Calculated properties

* Cl_Sc substitutional defect at the coincidence-site interface of Al3Sc(111) and TiN(111), the latter Ti-terminated, lowest-energy site, one solute atom per 0.87 nm², 1:4 surface unit cell match, twist angle 0°, TiN strain -3.4% and -3.4%: r2SCAN (remark: an idealized interface, with no sites tried inside the TiN) closest Cl-Ti separation at the solute atom 2.36 angstrom, closest Cl-Al separation at the solute atom 3.00 angstrom, Bader charge of the Cl solute -0.99 e, magnetic moment of the Cl solute (Hirshfeld) 0.00 μB, Voronoi polyhedral volume of the Cl solute atom 16.6 Å^3